We ran one-shot HSE06 on r²SCAN+rVV10 orbitals and geometries on an isolated slab with 6 metal-atom layers built from bulk P42/nmc HfO₂ in the (101) orientation (indexed on a 3.6 × 3.6 × 5.2 Å cell, 1×2 cell, bare, doped with 2 Y for Hf and 1 O vacancy per 89 Å² cell, dopants in the outermost cation layer) (remark: not checked against measurements; the doped film is only metastable) and found that its dissolution energy of bixbyite Y₂O₃ with displaced host cations forming monoclinic HfO₂ is -1.116 eV per Y.
We ran ωB97M-V without VV10//ωB97X-D3(BJ) on gaseous CrO2F2 (name: difluorodioxochromium) and found that its total dipole moment is 0.19 D.
We ran PBE0-D4//rev-vdW-DF2 on Sc(C₅H₅)₃ (solid) (molecular crystal, space group P212121, 4 formula units per primitive cell, hypothetical packing copied from the Yb analogue) (remark: the same calculation in rev-vdW-DF2 missed its lab check on differences between like compounds) and found that its static energy of sublimation ΔE_sub, phonons and molecular vibrations excluded is 103.0 kJ mol⁻¹, its Δ_subH at 298 K is 97.6 kJ mol⁻¹ and its D4 dispersion correction to the static sublimation energy is 104.8 kJ mol⁻¹.
When the etch step (*Si)SiF3 + HF(g) + H2O(g) → *SiH + H2O(g) + SiF4(g) (HF breaking the last Si-Si back bond, with H2O as the proton's relay; once the site has reacted with 2 HF) on Si0.5Ge0.5(100)-(2×1), with one H on each dimer atom (at the Si that starts bonded to F at 1.58, F at 1.59, F at 1.59 and Si at 2.33 Å, whose 2.33 Å bond breaks, 1.22 nm² cell) is calculated with HSE06-D3(BJ)//r²SCAN+rVV10 (remark: not checked against measurements; may include the relief of strain in an etched pit; one random arrangement of the alloy), the E(separated products) − E(separated reactants) is -1.21 eV, the ΔE (separated reactants → adsorbed products) is -1.83 eV and the total desorption energy of the two gaseous products is 0.62 eV.
When Ti at the Cu(111)/β-Si₃N₄(0001) coincidence interface (areal solute density 1/0.50 nm⁻², commensurate 9:1 surface cells, θ = 0°, ε(Si₃N₄) = -0.3%, -0.3%) is calculated with DFT-r2SCAN (remark: not checked against measurements; an idealized interface, with no sites tried inside the Si3N4; the conductor would break within itself first; the fracture surfaces are metastable; includes a transfer of charge that parted faces wouldn't have), the surface segregation energy, substitutional solute in bulk Cu to the Si₃N₄ fracture surface, negative if bound is -1.64 eV.
When the dissociative attachment process e + NSi₂H₆ → H + SiH₃NSiH₂⁻ in the gas phase (parent molecule: disilylaminyl radical) is calculated with CCSD(T)//ωB97X-D3(BJ) (remark: not checked against measurements), the Eth (thermochemical, 0 K) is 0.67 eV.
When an O atom (bonded to 3 In and 1 Zn; 3.29 Å from the defect) at an O vacancy (charge 0; the missing O was bonded to 3 In and 1 Zn; nearest metals Zn at 1.8 Å, In at 2.1 Å, In at 2.6 Å, In at 2.7 Å and Ga at 3.1 Å) in amorphous In-Ga-Zn oxide (In:Ga:Zn = 4:2:3) is calculated with LAK on r²SCAN geometries (remark: such values missed their lab check; a learned potential made the glass), the ¹⁷O quadrupolar coupling constant C_Q is -2.29 MHz.
When Si–H oxidation in Si(GeH₃)₃–H (SiGe model cluster) by HO₂⁻(aq) (3 additional explicit water molecules, 1 M etchant, stepwise oxidation) is calculated with ωB97M-V/SMD//B3LYP-D4 (remark: this method missed its lab check; probably too high, as this functional overestimates saddles with a long O-O bond), the ΔG‡ of TS2 measured from the separated reactants at 25 °C (H–O formation with Si–H and O–O scission) is 94.2 kJ mol⁻¹.
When the aqueous half-reaction [MoF3(OH)(H2O)2] + e⁻ ⇌ [MoF3(OH)(H2O)2]⁻ is calculated with PBE0-D3(BJ)/SMD//B3LYP-D4 with 12 explicit outer waters (remark: the method's mean absolute error on like measurements is 0.19 V), the E°_red (vs. SHE) is -0.05 V.
When an O atom (bonded to 3 In; to 3 In and 1 Ga without the defect; 2.51 Å from the defect) at an O vacancy holding two H (charge 0; as two H on metals; the missing O was bonded to 4 In; nearest metals In at 2.1 Å, In at 2.2 Å, In at 2.6 Å, In at 2.6 Å and In at 3.5 Å) in indium gallium oxide (amorphous, 2 In per 1 Ga) is calculated with HSE06 on r²SCAN geometries (remark: such values missed their lab check; a learned potential made the glass), the ¹⁷O quadrupolar coupling constant C_Q is 4.08 MHz.
We ran optB88-vdW//r²SCAN+rVV10 on the reaction O-[C3H9Si]* + Hf(NMe2)4 → O-Hf(NMe2)3* + [C3H9Si]NMe2 (Hf(NMe2)4 = tetrakis(dimethylamido)hafnium) at a full inhibitor layer of methoxytrimethylsilane (bound by SiMe3(OMe) + H* → SiC3H9* + CH4O; 2.5 per nm²) on amorphous HfO₂ with 6.7 OH per 100 Å² of surface (1.19 nm² periodic slab model) (remark: not checked against measurements; an unconfirmed saddle; one patch of a glass that a learned potential made; other bonds change too) and found that its ΔE‡ relative to the separated reactants is 0.61 eV and its transition-state energy relative to the adsorbed state is 1.77 eV.
We ran RPBE//rev-vdW-DF2 on the reaction [RuCl2(CO)3]2(g) + 5/2 Si2H6(g) → Ru2Si3(s) + 2 SiCl2(g) + 6 CO(g) + 15/2 H2(g) (remark: this method missed its lab check, putting depositions too far uphill) and found that its electronic reaction energy ΔEr is 1.83 eV, its reaction free energy at 200 °C with each gas at 1 bar is -6.32 eV, its reaction free energy at 300 °C with each gas at 1 bar is -7.85 eV and its reaction free energy at 400 °C with each gas at 1 bar is -9.37 eV.
When the gas-phase reaction Y(nacnac)3 → Y(nacnac)2 + nacnac (nacnac: N,N'-dimethyl-2,4-pentanediiminato) is calculated with PBE0-D3(BJ), the shortest Y–N bond distance to the departing ligand in the reactant is 2.364 Å, the d_max(Y-N) to the leaving ligand in the reactant is 2.387 Å, the overall Wiberg-Mayer bond order between the leaving ligand and the rest of the complex is 0.84, the total Bader charge of the departing ligand in the reactant complex is -0.75 e and the electronic dissociation energy to unrelaxed fragments is 536 kJ mol⁻¹.
We ran r²SCAN+rVV10 on the etch step (*Si)SiH2Cl + HCl(g) → *SiH + SiH2Cl2(g) (HCl breaking the last Si-Si back bond) on H-terminated Si(111) (one H per surface Si atom) (lateral cell size: 1.15 nm²) (remark: not checked against measurements) and found that its ΔE_ads prior to reaction (< 0 when bound) is -0.21 eV, its E(separated products) − E(separated reactants) is -0.65 eV, its ΔE (separated reactants → adsorbed products) is -0.85 eV and its desorption energy of the gas-phase product is 0.20 eV.
We ran optB88-vdW//rev-vdW-DF2 on adsorbed cyclo-CH₂CH₂CH₂CH₂CHCH on the (110) surface of tungsten (remark: the same calculation in rev-vdW-DF2 missed its lab check on binding energies) and found that its harmonic Gibbs free energy of adsorption at 10 Pa and 200 °C is -0.42 eV, its harmonic Gibbs free energy of adsorption at 10 Pa and 300 °C is -0.14 eV and its harmonic Gibbs free energy of adsorption at 10 Pa and 400 °C is 0.13 eV.
When gaseous TiF3 (name: titanium trifluoride) is calculated with ωB97M-V//ωB97X-D3(BJ), the ionization energy without geometry relaxation is 9.87 eV.
We ran ωB97M-V//ωB97X-D3(BJ) on gaseous W(OMe)4⁻ (anion of: tetramethoxotungsten) and found that its spin multiplicity of the ground state is 2.
We ran rev-vdW-DF2 on cyclo[CH(SiI3)CHCHCHCH] adsorbed on Si-terminated PtSi(011) (axes b < a < c) (remark: this method missed its lab check on binding energies) and found that its harmonic Gibbs free energy of adsorption at 10 Pa and 200 °C is -0.73 eV, its harmonic Gibbs free energy of adsorption at 10 Pa and 300 °C is -0.40 eV and its harmonic Gibbs free energy of adsorption at 10 Pa and 400 °C is -0.07 eV.
When the reaction SiCl* + H* → HCl* + Si* on Si-terminated tetragonal MoSi2(112) precovered with 7.3 Si per nm² (periodic surface cell of 1.24 square nanometres) is calculated with rev-vdW-DF2 (remark: this method missed its lab check on clean surfaces' barriers; the barrier may be too high, as the path starts above the reactants' lowest state; the surface itself rearranges; the layer rearranges into a lower form than its reference; the search may have missed a lower arrangement of the layer), the ΔΔE_TS (covered − clean, each vs. gas phase) is 0.51 eV.
We ran LC-ωPBE-D3(BJ)/SMD//B3LYP-D4 on Si–Si bond rupture in aqueous medium with F⁻ as the etching species (silicon represented by the cluster Si(SiH₃)₂(OH)–SiH₃) (4 additional explicit water molecules, 1 M etchant, associative mechanism) (remark: this method missed its lab check) and found that its G(reactant complex) − G(separated reactants) at 25 °C is 20.4 kJ mol⁻¹, its G(TS1) − G(separated reactants) for Si–F formation at 25 °C is 55.9 kJ mol⁻¹, its Gibbs energy of the addition intermediate at 25 °C measured from the isolated reactants is 25.8 kJ mol⁻¹, its ΔG‡ measured from the separated reactants at 25 °C (TS2: Si–Si scission and H transfer) is 88.1 kJ mol⁻¹ and its Gibbs energy ΔG of the post-reactive complex relative to the reactants at infinite separation (25 °C) is -46.0 kJ mol⁻¹.
We ran PBEsol ΔSCF on r²SCAN+rVV10 geometries on a surface Co atom (bonded to 7 Si, and to Ge of the adsorbate; 0.4 Å below the adsorbate-free surface's top heavy atom) beside reacted GeCl4 (split into Cl3Ge (on Co and Si) and Cl (on Co and Si)) on Si-terminated bare CoSi₂(111) surface (outermost trilayer Si-Co-Si) (adsorption density 0.91 nm⁻²) (remark: its lab check passed, but had no case like this; other products may be lower) and found that its Co 2p3/2 binding energy shift relative to the substrate peak is 0.14 eV.
We ran r²SCAN+rVV10 on a near-interface Si dangling bond with three O back-bonds at SiO₂/Si(001) (3.1 Å into the amorphous SiO2 from interface 1, total charge 0, reaction: Si• + H2 → Si-H + H) (remark: one path at one site in one model; an end point may not be fully relaxed; the products have a lower arrangement; the same calculation in HSE06 missed its lab check) and found that its back-reaction barrier, Eb,rev is 0.11 eV and its reaction energy is 0.34 eV.
When the gas-phase dissociative electron attachment e⁻ + SnHEt2 → SnHEt⁻ + C2H5 is calculated with ωB97M-V//ωB97X-D3(BJ) (remark: not checked against measurements), the Eth (thermochemical, 0 K) is 0.58 eV.
When the reaction Mo(cht)(CO)3 → Mo(cht)(CO)2* + CO* (Mo(cht)(CO)3 = tricarbonyl(cycloheptatriene)molybdenum) on clean Mo(110) (1.12 nm² periodic slab model) is calculated with r²SCAN+rVV10 (remark: this method missed its lab check on barriers; a higher saddle may lie on the way; the adsorbed molecule has a nearly broken bond), the transition-state energy relative to the adsorbed state is 0.34 eV.